Simulation summary

Formula & Symmetry & Case & Theory & Remark & Result \\
\hline
Al2O3 on Si(001) & - & Al atom (bonded to 3 O at 1.79 to 1.81 Å and 1 Al at 2.46 Å; 1.6 Å from the defect's centre; 6.9 Å into the amorphous Al2O3 from the other interface) at an O vacancy (charge 0; 6.7 Å into the amorphous Al2O3 from the interface) in a stack & r2SCAN ΔSCF on HSE06 geometries & atoms' shifts narrowly missed their lab check; one small model of the interface; includes a wider rearrangement of the stack; the frozen core made Al's shifts 12% off in test molecules & core-level Al 2p binding-energy shift (relative to the same atom without the defect) -0.96 eV \\
a-Al$_{2}$O$_{3}$-coated a-InGaZn$_{4}$O$_{7}$ & - & Al atom (bonded to 5 O at 1.75 to 2.08 Å; bonded to the added O; 2.1 Å into the amorphous Al2O3 from the interface) at interstitial O (charge -2; 0.3 Å into the amorphous Al2O3 from the interface) in a stack & PBEsol ΔSCF on HSE06 geometries & atoms' shifts narrowly missed their lab check; one small model of the interface; includes a wider rearrangement of the stack; atoms move off their sites; the frozen core made Al's shifts 12% off in test molecules & core-level Al 2p binding-energy shift (relative to the mean line inside the amorphous Al2O3 without the defect) -0.52 eV; initial-state part of the Al 2p shift (relative to the mean line inside the amorphous Al2O3 without the defect) -0.43 eV; final-state (screening) part of the Al 2p shift (relative to the mean line inside the amorphous Al2O3 without the defect) -0.09 eV \\
monoclinic HfO2(001) between Ti3AlC(001) electrodes & - & Al atom (bonded to 1 O at 1.86 Å and 6 Ti at 2.73 to 3.18 Å; 2.8 Å from the defect's centre; in the electrode's outer plane) at Si on Ti's site (in the electrode's outer plane) in a stack & LAK ΔSCF on r2SCAN geometries & atoms' shifts narrowly missed their lab check; one small model of the interface; atoms move off their sites; the stack's own moments are left out; the frozen core made Al's shifts 12% off in test molecules & core-level Al 2p binding-energy shift (relative to the mean line inside the electrode without the defect) 0.95 eV \\
Al$_{2}$O$_{3}$ film on the GaN(0001) substrate & - & Al atom (bonded to 5 O at 1.81 to 1.98 Å; 2.3 Å from the defect's centre; 2.2 Å into the amorphous Al2O3 from the interface at the Ga face (0001) of GaN) at an O vacancy (charge +2; 1.1 Å into the amorphous Al2O3 from the interface at the Ga face (0001) of GaN) in a stack & PBEsol ΔSCF on HSE06 geometries & atoms' shifts narrowly missed their lab check; one small model of the interface; the glass has partly ordered; includes a wider rearrangement of the stack; the frozen core made Al's shifts 12% off in test molecules & core-level Al 2p binding-energy shift (relative to the same atom without the defect) 0.53 eV; initial-state part of the Al 2p shift (relative to the same atom without the defect) 0.51 eV; final-state (screening) part of the Al 2p shift (relative to the same atom without the defect) 0.02 eV \\
corundum (Al$_{2}$O$_{3}$) & - & fluorine dopant on an oxygen site next to a lanthanum dopant on an aluminum site, charge +1, atom: Al with 5 O at 1.80 to 1.95 Å and 1 F at 2.00 Å, 2.0 Å from the defect & PBEsol ΔSCF on r2SCAN geometries & such values missed their lab check, which had only other elements & core-level Al 2p binding-energy shift (relative to the perfect crystal) 0.71 eV \\
amorphous HfO2 on amorphous Al2O3 & - & Al atom (bonded to 3 O at 1.84 to 1.85 Å; 1.8 Å from the defect's centre; at the interface) at an O vacancy (charge 0; 0.5 Å into the amorphous HfO2 from the interface) in a stack & r2SCAN ΔSCF on HSE06 geometries & atoms' shifts narrowly missed their lab check; one small model of the interface; the frozen core made Al's shifts 12% off in test molecules & core-level Al 2p binding-energy shift (relative to the same atom without the defect) -1.34 eV \\
cubic Y$_{2}$O$_{3}$ & Ia$\bar{3}$ & aluminum dopant on an yttrium site next to interstitial oxygen, charge +2, on the Y site with 6 O at 2.25 to 2.33 Å, atom: Al with 5 O at 1.83 to 1.95 Å, part of the defect & HSE06 ΔSCF on r2SCAN geometries & such values missed their lab check, which had only other elements & core-level Al 2p binding-energy shift (relative to Al on Y's site at charge 0) 0.89 eV \\
zincite (ZnO) & - & silver dopant on a zinc site next to an aluminum dopant on a zinc site, charge 0, atom: Al with 4 O at 1.74 to 1.80 Å, part of the defect & HSE06 ΔSCF on r2SCAN geometries & such values missed their lab check, which had only other elements & core-level Al 2p binding-energy shift (relative to Al on Zn's site at charge +1) -0.58 eV \\
wurtzite GaN & P63mc & Al on Ga's site next to Li on Ga's site, charge -2, atom: Al with 4 N at 1.82 to 1.91 Å, part of the defect & r2SCAN ΔSCF & such values missed their lab check, which had only other elements & core-level Al 2p binding-energy shift (relative to Al on Ga's site at charge 0) -1.02 eV; initial-state part of the Al 2p shift (relative to Al on Ga's site at charge 0) -1.02 eV; final-state (screening) part of the Al 2p shift (relative to Al on Ga's site at charge 0) 0.00 eV \\
rhombohedral AlLaO$_{3}$ & - & nitrogen dopant on an oxygen site next to a vacant lanthanum site, charge +2, atom: Al with 5 O at 1.77 to 1.89 Å, 2.1 Å from the defect & PBEsol ΔSCF on r2SCAN geometries & such values missed their lab check, which had only other elements & core-level Al 2p binding-energy shift (relative to the perfect crystal) 0.31 eV \\
a-Al$_{2}$O$_{3}$-coated a-In$_{3}$GaZn$_{2}$O$_{8}$ & - & Al atom (bonded to 3 O at 1.71 to 1.78 Å and 1 N at 1.89 Å; bonded to the added N; 0.5 Å into the amorphous Al2O3 from the interface) at an O vacancy with added N (charge +1; 0.1 Å into the amorphous In3GaZn2O8 from the interface) in a stack & HSE06 ΔSCF & atoms' shifts narrowly missed their lab check; one small model of the interface; the frozen core made Al's shifts 12% off in test molecules & core-level Al 2p binding-energy shift (relative to the mean line inside the amorphous Al2O3 without the defect) 0.34 eV \\
rutile TiO$_{2}$ & P4$_{2}$/mnm & aluminum dopant on a titanium site next to a hydrogen interstitial defect, charge 0, atom: Al with 6 O at 1.87 to 1.96 Å, part of the defect & r2SCAN ΔSCF & such values missed their lab check, which had only other elements & core-level Al 2p binding-energy shift (relative to Al on Ti's site at charge -1) 0.06 eV; initial-state part of the Al 2p shift (relative to Al on Ti's site at charge -1) 0.03 eV; final-state (screening) part of the Al 2p shift (relative to Al on Ti's site at charge -1) 0.03 eV \\
heterostructure of Al$_{2}$O$_{3}$ on 4H-SiC with (0001) substrate orientation & - & Al atom (bonded to 2 O at 1.77 to 1.94 Å, 1 C at 1.98 Å and 1 Al at 2.62 Å; 1.5 Å from the defect's centre; 1.2 Å into the amorphous Al2O3 from the interface at the C face (000-1) of 4H-SiC) at an O vacancy (charge 0; 1.8 Å into the amorphous Al2O3 from the interface at the C face (000-1) of 4H-SiC) in a stack & r2SCAN ΔSCF on HSE06 geometries & atoms' shifts narrowly missed their lab check; one small model of the interface; the frozen core made Al's shifts 12% off in test molecules & core-level Al 2p binding-energy shift (relative to the same atom without the defect) -0.65 eV \\
h-BN & P63/mmc & Al on B's site next to Si on B's site, at the measured lattice, charge +1, atom: Al with 4 N at 1.75 to 2.09 Å, part of the defect & r2SCAN ΔSCF & such values missed their lab check, which had only other elements & core-level Al 2p binding-energy shift (relative to Al on B's site at charge 0) 1.04 eV; initial-state part of the Al 2p shift (relative to Al on B's site at charge 0) 1.06 eV; final-state (screening) part of the Al 2p shift (relative to Al on B's site at charge 0) -0.02 eV \\